[DFT-PBEsol] La2 Mg1 Zn1 in P4/mmm, tetragonal: bulk modulus = 43 GPa
[MACE-MPA-0 (machine-learned potential)] NiRu2Si2 in Pmma: bulk modulus = 237 GPa
[PET-OMat-S (machine-learned potential)] Cu1 Ni1 Sc1 in Cmcm, orthorhombic: bulk modulus = 113 GPa
[PET-OMAD-S (machine-learned potential)] Ag1 Au1 Zr4 in P4/mmm, tetragonal: bulk modulus = 108 GPa
[DFT-PBEsol] Hf1 Sc5 Zn6 in Cmmm, orthorhombic: bulk modulus = 90 GPa
[MACE-MPA-0 (machine-learned potential)] Ti2NbPd8 in C2/m: bulk modulus = 167 GPa
[PET-OMat-S (machine-learned potential)] Al1 Co1 Ga1 Hf1 Ir2 Ti2 in I212121, orthorhombic (remark: doubtful: it relaxed to a cell whose proportions differ from the given one's by over 8%): bulk modulus = 163 GPa
[DFT-PBEsol] Fe1 Rh1 Ti4 in P4/mmm, tetragonal: bulk modulus = 171 GPa
[MACE-MPA-0 (machine-learned potential)] Bi1 La2 Te1 in R-3m, rhombohedral: bulk modulus = 49 GPa
[Stillinger-Weber (force field)] Cd4 S2 Se1 Te1 in Cm, monoclinic: bulk modulus = 54 GPa
[MACE-MPA-0 (machine-learned potential)] As2 Au2 Ba1 Ca1 in P-3m1, trigonal: bulk modulus = 50 GPa
[DFT-PBEsol] Mo2Ru5 in R-3m: bulk modulus = 314 GPa
[PET-OMat-S (machine-learned potential)] C1 Mg2 Rh6 in Fm-3m, cubic: bulk modulus = 190 GPa
[MACE-MPA-0 (machine-learned potential)] Ba4Sr3MgSi4 in Pm: bulk modulus = 33 GPa
[SevenNet-0+D3(BJ) (machine-learned potential)] Cl3 F1 H1 Na5 in Cm, monoclinic: bulk modulus = 27 GPa
[DFT-PBEsol] MnPd2Ga in I4/mmm: bulk modulus = 170 GPa
[DFT-PBEsol] MnPtGe in P-6m2: bulk modulus = 154 GPa
[PET-MAD-S 1.6 (machine-learned potential)] K2 Pd1 S2 in Cmc21, orthorhombic: bulk modulus = 36 GPa
[DFT-PBEsol] Ag1 Cu2 Mg1 in I4/mmm, tetragonal: bulk modulus = 107 GPa
[DFT-PBEsol] As1 Ga1 In1 Sb1 in P3m1, trigonal: bulk modulus = 53 GPa
[PET-MAD-S 1.6 (machine-learned potential)] ZrTiZnGa in I-4m2: bulk modulus = 105 GPa
[DFT-PBEsol] As4 Cd1 Sn2 Zn1 in I-4, tetragonal: bulk modulus = 59 GPa
[DFT-PBEsol] Cu2 La1 Mg6 in P4/mmm, tetragonal: bulk modulus = 48 GPa
[DFT-PBEsol] Ti4CuBi2 in I4/mcm: bulk modulus = 93 GPa
[DFT-PBEsol] Ag1 As1 Sn1 Te3 in P21/m, monoclinic: bulk modulus = 38 GPa
[SevenNet-l3i5 (machine-learned potential)] Sr2NbSbO7 in Cm: bulk modulus = 112 GPa
[DFT-PBEsol] Al1 C1 O1 Y1 in P63mc, hexagonal: bulk modulus = 162 GPa
[DFT-PBEsol] fcc La in Fm-3m, cubic: bulk modulus = 28 GPa; vs experiment: bulk modulus = 23.1 GPa (fcc)
[DFT (r2SCAN)] Co2C in Pnnm (remark: doubtful: the cells may be in different spin or electronic states, so their differences needn't come from the stated change): bulk modulus = 279 GPa
[DFT-PBEsol] La1 Pd1 Si1 in P213, cubic: bulk modulus = 99 GPa
[SevenNet-0 (machine-learned potential)] Cr1 Ir1 Mn1 Si1 in F-43m, cubic: bulk modulus = 246 GPa
[DFT-PBEsol] B1 Nb1 O4 in F-43m, cubic: bulk modulus = 133 GPa